Computed values

[r²SCAN] TaFeCoZn in F-43m: Fe spin moment magnitude (with SOC) = 1.96 Bohr magnetons, Co spin moment magnitude (with SOC) = 1.33 Bohr magnetons
[r²SCAN] tetragonal FeNi2GaN in P4/mmm, #123: Re(ε) at 633 nm = 5.8, dielectric loss factor ε″ at 633 nm wavelength = 15
[r²SCAN] tetragonal LaRu2Sb2 in I4/mmm, #139: CIE L* = 73, CIE 1976 a* coordinate = -1, b* value = 7, colour coordinate C* (CIELAB) = 7
[r²SCAN+rVV10] orthorhombic RaCeAgSe3 in Cmcm, #63: Ce spin moment magnitude (with SOC) = 1.01 Bohr magnetons